Computed values

DFT-PBE gives NdRhAl₄Si₂ (space group #123) a density of 4.72 g/cm³, an energy above competing phases of -3 meV/atom and a states at Fermi level of 0.24 per eV per atom.
r²SCAN+U gives Ca₂OsVO₆ (space group #14) a volume of 11.3 Å³ per atom.
DFT (r2SCAN) predicts that RbAgI2 (space group Cmcm) has a formation energy of -1.02 eV per atom.
DFT (r2SCAN) predicts that Sc₂IrPt₂Ge₂ (space group #55) (no spin) has a formation energy of -1.05 eV per atom.
r²SCAN+rVV10 gives CsLiMnTe₂ (space group #119) a net magnetic moment of 0.00 μB per atom.
DFT (r2SCAN) predicts that Eu2HIF2 (space group P3m1) has a calculated least direct gap of 1.26 eV.
DFT (r2SCAN) predicts that Cs₄KBr₅ (space group #166) has a calculated band gap of 4.86 eV.
DFT (r2SCAN) gives Pd₄BiSb₁₂ (space group #204) a volume of 25.5 Å³ per atom.
DFT-PBE predicts that V2CrBC2 (space group Cmcm) has a density of 5.93 g/cm³, an energy above competing phases of 8 meV/atom, a cohesive energy of 6.66 eV/atom and a states at Fermi level of 0.48 per eV per atom.
DD-r²SCANH with spin-orbit coupling predicts that Na3BiO3 (space group I-43m) has a calculated band gap of 5.16 eV.
DFT-PBE predicts that Mg₆Al₂B₆O₅ (space group #166) has a volume of 9.5 Å³ per atom.
DFT (r2SCAN) gives NaBi₂FeS₅ (space group #66) a density of 5.01 g/cm³, an energy above competing phases of 84 meV/atom and a cohesive energy of 3.36 eV/atom.
hybrid DFT (HSE06) gives RbTlO (space group #12) a calculated band gap of 1.94 eV.
DFT (r2SCAN) gives NaTlCl2 (space group R-3m) a calculated band gap of 3.40 eV.
DFT-PBE predicts that W₂IrB₆ (space group #63) has a formation energy of -0.33 eV per atom.
DFT (r2SCAN) predicts that Lu₄Sc₂Ru₂Al (space group #71) has a formation energy of -0.38 eV per atom.